Simulation summary

B2 CsBr by r2SCAN meta-GGA → bulk modulus 16 GPa; vs experiment: bulk modulus 15.93 GPa (CsCl structure, 298 K, from single-crystal elastic constants)
CoCuAl intermetallic (F-43m, No. 216) by DFT (PBEsol) → bulk modulus 140 GPa
Ca2Mg4AsN3 (Cm, No. 8) by DFT (PBE) → bulk modulus 77 GPa
PbSbAsO6 (P312) by r2SCAN meta-GGA → bulk modulus 119 GPa
TiNbW2Al12 intermetallic (I4/mmm, No. 139) by PET-OMat-S (machine-learned potential) → bulk modulus 129 GPa
rock-salt CdO by CHGNet 0.3.0 (machine-learned potential) → bulk modulus 104 GPa; vs experiment: bulk modulus 148 GPa (halite, static compression)
InGa3P2As2 (Pm) by r2SCAN meta-GGA → bulk modulus 74 GPa
HfZr3N4 (hafnium zirconium nitride) (P-3m1, No. 164) by PET-OMAD-S (machine-learned potential) → bulk modulus 230 GPa